Formula, Symmetry, Case, Theory, Remark, "Lowest resonant phonon-scattering frequency (sharp or broad, from the scattering phase shifts) [THz]"
C, Fd-3m, "substitutional oxygen, neutral, 2 unpaired electrons", r²SCAN + T-matrix, not checked against measurements; leaves out scattering by the defect's spin or reorientation, 13
GaInO4Zn, R3m, "sodium at the zinc position, ordered model, charge -1", HSE06 (partly with r²SCAN force constants) + T-matrix, "not checked against measurements; the defect's scattering is probably a little low; a charged defect's resonance can depend on the cell's size; the change in the bonds probably reaches beyond the atoms calculated; the real, disordered material conducts heat much less well", 4.9
zinc-blende InAs, F-43m, "N on As's site, neutral", HSE06 (partly with r²SCAN force constants) + T-matrix, not checked against measurements, 2.0
AlN, -, "palladium at the aluminum position, neutral, 3 unpaired electrons", PBEsol (partly with r²SCAN force constants) + T-matrix, not checked against measurements; leaves out scattering by the defect's spin or reorientation, 3.0
InP, -, "niobium at the indium position, charge +2", PBEsol (partly with r²SCAN force constants) + T-matrix, "not checked against measurements; the defect's scattering is probably a little low; a charged defect's resonance can depend on the cell's size; from a small supercell, whose images affect the defect strongly", 2.2
cubic In2O3, -, "palladium at the indium position, S6-symmetric In site, charge +1", PBEsol (partly with r²SCAN force constants) + T-matrix, not checked against measurements; the defect's scattering is probably a little low; a charged defect's resonance can depend on the cell's size, 4.6
Si, -, "interstitial aluminum, charge +1", r²SCAN + T-matrix, not checked against measurements, 7.1
AlAs, -, "antimony at the aluminum position, neutral", PBEsol (partly with r²SCAN force constants) + T-matrix, "not checked against measurements; from a small supercell, whose images affect the defect strongly", 1.3
GaN, -, "arsenic at the nitrogen position, neutral", r²SCAN + T-matrix, not checked against measurements, 3.5
wurtzite BeO, P63mc, "As on O's site, charge -1", r²SCAN + T-matrix, not checked against measurements; the defect's scattering is probably a little low; a charged defect's resonance can depend on the cell's size; the change in the bonds probably reaches beyond the atoms calculated, 5.4
m-O2Zr, -, "silicon at the zirconium position, neutral, Si relaxed off the site", PBEsol (partly with r²SCAN force constants) + T-matrix, not checked against measurements; the host's anharmonic force constants fit less well than usual, 3.2
Ge, -, "substitutional hydrogen, charge -3, H relaxed off the site, like an interstitial beside a vacancy", r²SCAN + T-matrix, "not checked against measurements; rough, as its electronic state depends on the k-points; rough, as an atom is too loosely held to be harmonic; sensitive to a small gap between the defect's levels", 1.6
α-Al2O3, -, "interstitial silicon, charge +2", HSE06 (partly with r²SCAN force constants) + T-matrix, not checked against measurements; the defect's scattering is probably a little low; a charged defect's resonance can depend on the cell's size, 4.8
OZn, -, "oxygen monovacancy (V_O), neutral", HSE06 (partly with r²SCAN force constants) + T-matrix, not checked against measurements; a lower structure may have been missed; this charge state may not be the stable one, 2.6
AsGa, -, "interstitial oxygen, neutral", r²SCAN + T-matrix, "not checked against measurements; rough, as an atom is too loosely held to be harmonic; its structure depends on the supercell's size", 0.68